{"compound": "Sc2PSe", "space_group": "No. 123", "method": "MACE-MPA-0 (machine-learned potential)", "B0 [GPa]": 91}
{"compound": "Mg4ZnS2Te3", "space_group": "No. 160", "method": "PBEsol", "lowest q = 0 optical phonon frequency ν_opt (minus sign if imaginary) [cm-1]": 26.97}
{"compound": "Cd4BeSe2Te3", "space_group": "Imm2", "method": "BEEF-vdW", "ΔHf [eV per atom]": -0.46}
{"compound": "WPtAl", "space_group": "P4/nmm", "method": "r²SCAN", "ΔHf [eV per atom]": -0.33}